Formula & Case & Theory & Remark & Detachment energy of hydrogen as a free atom, with the charge state staying at -1 [eV] & H binding energy relative to the gas-phase atom (positive when bound, electron chemical potential at the 4H-SiC CBM) [eV] \\
\hline
Al on Si's site with added H near the interface of nitrided SiO2 on the polar faces of 4H-SiC & 0.5 Å into the 4H-SiC from interface 1, the Si face, (0001), of 4H-SiC against nitrided SiO2 & HISS & one site in one model; not checked against measurements & 1.98 & 3.35 \\